{"compound": "Hf2ZrS4TeSe", "space_group": "Cm", "method": "r2SCAN+D3(BJ)", "bulk modulus B0 [GPa]": 31}
{"compound": "ScIn3O6", "space_group": "R3", "method": "r²SCAN", "remark": "doubtful", "mh* (harmonic average over directions) [m0]": 1.949}